r2SCAN + harmonic transition-state theory predicts that a Si dangling bond (backed by two Si and one O) near the interface of HfO2/SiO2 on Si(001) (model 2) (0.5 Å into the Si from interface 1, the upper (001) face of Si against SiO2, total charge 0, reaction: Si• + HF → Si-F + H) (remark: one path at one site in one model; the released atom ends up bonded, not free; the reactants have a lower arrangement; only H's modes are counted, with one too many at the saddle; no tunnelling; not checked against measurements) has a kinetic isotope effect on the forward rate, hydrogen over deuterium (at 125 °C) of 2.7 and a kinetic isotope effect on the forward rate, hydrogen over deuterium (at 400 °C) of 1.7.
r2SCAN + harmonic transition-state theory predicts that an O dangling bond with one Si backbond near the interface of SiO₂ on Si₀.₇₅Ge₀.₂₅(110) pseudomorphic to Si (5.7 Å into the amorphous SiO2 from interface 1, total charge 0, reaction: O-H → bare O + H on a nearby anion) (remark: one path at one site in one model; only H's modes are counted; no tunnelling; not checked against measurements) has a kinetic isotope effect on the forward rate, hydrogen over deuterium (at 125 °C) of 3.0 and a kinetic isotope effect on the forward rate, hydrogen over deuterium (at 400 °C) of 2.2.
r2SCAN + harmonic transition-state theory predicts that an ordinary Si-N bond near the interface of Si₃N₄ with Si(001) (1.7 Å into the amorphous Si3N4 from interface 2, total charge 0, reaction: among the atoms of Si-N + H2, a step that breaks H-H and forms Si-H and N-H) (remark: one path at one site in one model; a more direct path may be much lower; only H's modes are counted; no tunnelling; not checked against measurements) has a kinetic isotope effect on the forward rate, hydrogen over deuterium (at 125 °C) of 1.7, a kinetic isotope effect on the forward rate, hydrogen over deuterium (at 400 °C) of 1.8, a kinetic isotope effect on the reverse rate, hydrogen over deuterium (at 125 °C) of 2.8 and a kinetic isotope effect on the reverse rate, hydrogen over deuterium (at 400 °C) of 2.0.
r2SCAN + harmonic transition-state theory gives an As dangling bond (backed by one Al, one Ga and one In) near the interface of Al₂O₃ on As-terminated In₀.₅Ga₀.₅As(001) (1.1 Å into the In0.5Ga0.5As from interface 1, the upper As-terminated (001) face of In0.5Ga0.5As against Al2O3, total charge 0, reaction: among the atoms of As• + NH3, a step that breaks As-As and N-H and forms As-H and As-N) (remark: one path at one site in one model; a more direct path may be much lower; only H's modes are counted, with one too many at the saddle; no tunnelling; not checked against measurements) a kinetic isotope effect on the forward rate, hydrogen over deuterium (at 125 °C) of 2.7, a kinetic isotope effect on the forward rate, hydrogen over deuterium (at 400 °C) of 1.6, a kinetic isotope effect on the reverse rate, hydrogen over deuterium (at 125 °C) of 1.2 and a kinetic isotope effect on the reverse rate, hydrogen over deuterium (at 400 °C) of 1.1.
r2SCAN + harmonic transition-state theory predicts that a near-interface Si dangling bond with three O neighbours in SiO₂/Si(001) (model 3) (3.6 Å into the amorphous SiO2 from interface 2, total charge 0, reaction: Si-H + H2O → Si-OH + H2) (remark: one path at one site in one model; only H's modes are counted; no tunnelling; not checked against measurements) has a kinetic isotope effect on the forward rate, hydrogen over deuterium (at 125 °C) of 4.2, a kinetic isotope effect on the forward rate, hydrogen over deuterium (at 400 °C) of 2.6, a kinetic isotope effect on the reverse rate, hydrogen over deuterium (at 125 °C) of 1.5 and a kinetic isotope effect on the reverse rate, hydrogen over deuterium (at 400 °C) of 1.8.
r2SCAN + harmonic transition-state theory gives a threefold-coordinated Si with two C and one O neighbours near the SiO₂/3C-SiC(001) interface (0.8 Å into the 3C-SiC from interface 2, total charge 0, reaction: Si• + H2 → Si-H + H) (remark: one path at one site in one model; only H's modes are counted; no tunnelling; the same calculation in HSE06 missed its lab check) a kinetic isotope effect on the forward rate, hydrogen over deuterium (at 125 °C) of 3.5, a kinetic isotope effect on the forward rate, hydrogen over deuterium (at 400 °C) of 2.5, a kinetic isotope effect on the reverse rate, hydrogen over deuterium (at 125 °C) of 1.7 and a kinetic isotope effect on the reverse rate, hydrogen over deuterium (at 400 °C) of 1.5.
r2SCAN + harmonic transition-state theory predicts that a Ge•(Si₂Ge) dangling bond near the relaxed Si₀.₂₅Ge₀.₇₅(001)/SiO₂ boundary (1.4 Å into the Si0.25Ge0.75 from interface 1, total charge 0, reaction: Ge-H → bare Ge + H in a nearby bond) (remark: one path at one site in one model; more than one step, with one saddle converged; only H's modes are counted; no tunnelling; the same calculation in HSE06 missed its lab check) has a kinetic isotope effect on the forward rate, hydrogen over deuterium (at 125 °C) of 2.0, a kinetic isotope effect on the forward rate, hydrogen over deuterium (at 400 °C) of 1.7, a kinetic isotope effect on the reverse rate, hydrogen over deuterium (at 125 °C) of 1.7 and a kinetic isotope effect on the reverse rate, hydrogen over deuterium (at 400 °C) of 1.5.
r2SCAN + harmonic transition-state theory predicts that an O vacancy close to the o-HfO₂(100)/a-SiO₂ heterointerface (5.0 Å into the amorphous SiO2 from interface 1, total charge 0, reaction: Si-Si + H2O → Si-OH + H-Si) (remark: one path at one site in one model; may include a change elsewhere in the stack; the start differs between HSE06 and r2SCAN; only H's modes are counted, with one too many at the saddle; no tunnelling; not checked against measurements) has a kinetic isotope effect on the forward rate, hydrogen over deuterium (at 125 °C) of 1.8 and a kinetic isotope effect on the forward rate, hydrogen over deuterium (at 400 °C) of 1.4.
r2SCAN + harmonic transition-state theory predicts that host Al-O bond close to the interface of an amorphous Al₂O₃ film on amorphous SiO₂ (0.6 Å into the amorphous Al2O3 from interface 1, total charge 0, reaction: among the atoms of Al-O + HF, a step that breaks Al-O, Al-O, Al-F and O-H and forms Al-F, Al-F, O-H and O-H) (remark: one path at one site in one model; a more direct path may be much lower; only H's modes are counted; no tunnelling; not checked against measurements) has a kinetic isotope effect on the forward rate, hydrogen over deuterium (at 125 °C) of 1.3, a kinetic isotope effect on the forward rate, hydrogen over deuterium (at 400 °C) of 1.3, a kinetic isotope effect on the reverse rate, hydrogen over deuterium (at 125 °C) of 1.0 and a kinetic isotope effect on the reverse rate, hydrogen over deuterium (at 400 °C) of 1.1.